revTPSS run on bertrandite (Be4H2O9Si2) finished: elastic constant C33 = 214 GPa, elastic constant C44 = 88.2 GPa, elastic constant C66 = 60.9 GPa